r2SCAN+rVV10//rev-vdW-DF2 run on BHN(CH3)2 on W(110) (remark: the same calculation in rev-vdW-DF2 missed its lab check) finished: formation energy with BH3(g), NH3(g), CH4(g) and H2(g) as reference species = -1.87 eV
HSE06 on r2SCAN geometries run on amorphous In-Ga-Zn oxide (In:Ga:Zn = 3:1:1), In atom (neighbours O at 2.08, 2.09, 2.24 and 2.37 Å; nearest metal Ga at 3.11 Å; 1.89 Å from the defect) with the most spin in its sphere at an O vacancy (charge +1; the missing O was bonded to 3 In and 1 Ga; nearest metals In at 1.9 Å, Ga at 2.0 Å, In at 2.7 Å, In at 2.7 Å and In at 3.6 Å) (remark: not checked against measurements; a learned potential made the glass; this method's Ga and In couplings were 30 to 70% too small in two measured radicals; the isotropic part lacks core polarization; this form is never the stable one in HSE06) finished: isotropic hyperfine parameter a for In-115 = 2550 MHz, principal value of A(¹¹⁵In) with the smallest magnitude = 2470 MHz, middle eigenvalue of the In-115 hyperfine matrix (ordered by magnitude) = 2476 MHz, principal hyperfine parameter A_ii of ¹¹⁵In (largest in magnitude) = 2703 MHz
optB88-vdW//r2SCAN+rVV10 run on amorphous Si3N4 with surface densities of 4.3 NH2 and 4.3 NH per nm², reaction N-H* + HfCp2Me2 → N-Hf(C5H5)Me2* + CpH (HfCp2Me2 = bis(cyclopentadienyl)dimethylhafnium), surface cell area 1.16 nm² (remark: r2SCAN+rVV10 missed its lab check on barriers; an approximate top, which may be no true saddle; its edge-sharing tetrahedra may be unusually reactive; one patch of a glass that a learned potential made; the slab has a lower form) finished: transition-state energy relative to the adsorbed state = 1.94 eV, saddle-point energy relative to the isolated reactants = 0.96 eV
hybrid DFT (HSE06) run on GaAl7N8 (space group Cm), Cd replacing Ga (CdGa), alloy with an ordered atomic arrangement finished: r_min(Cd–N), charge state q = +1 = 2.08 angstrom, Cd off-site displacement, q = +1 = 0.09 angstrom, r_min(Cd–N), charge state q = 0 = 2.12 angstrom, Cd off-site displacement, q = 0 = 0.06 angstrom, r_min(Cd–N), charge state q = -1 = 2.15 angstrom, Cd off-site displacement, q = -1 = 0.02 angstrom